Calculated properties

r2SCAN meta-GGA gives CaNb2O6 (C2/m) an effective mass of electrons of 1.22 m₀.